At the r²SCAN level, an O vacancy with added H near the interface of SiO2 on the polar faces of GaN (interface 1, GaN (0001) (Ga face)/amorphous SiO2, d = 0.7 Å into the SiO2) (remark: one site in one model; shallow levels aren't counted; the passivant doesn't stay bonded at the defect; includes a wider rearrangement of the stack) shows a q(EF = E_VBM), GaN of 3 e and a stable charge q at the GaN conduction-band edge Fermi level position of -1 e.
At the r²SCAN level, an N vacancy near the interface of Si3N4 on the polar faces of GaN (a-Si3N4/GaN(0001) Ga-face, interface 1, 3.7 Å into the a-Si3N4, site bonded to 3 Si) (remark: one site in one model; shallow levels aren't counted; the defect moves or rebonds away from this site; includes a wider rearrangement of the stack) shows a q(EF = E_VBM), GaN of 1 e and a stable charge q at the GaN conduction-band edge Fermi level position of -1 e.